Calculated properties

r2SCAN+rVV10 gives a ferroelectric Pca2_1 Hf0.5Zr0.5O2(001) film sandwiched between Ta-terminated TaN(111) electrodes under short-circuit conditions (8 cation planes thick, ordered alloy, rock-salt TaN strained to fit the film, abrupt single-domain model, polarization counted from cubic fluorite, with 1/2 F added for each outermost cation at its top interface, polarized toward the top interface, at the interface that the polarization points away from) (remark: not checked against measurements; an electrode reconstructed) a N_contacts/A for Hf(film)–Ta(electrode) of 13.9 per nm², a minimum distance between Hf in the film and Ta in the electrode of 2.94 Å and an average Hf–Ta contact length (Hf in the film, Ta in the electrode) of 3.52 Å.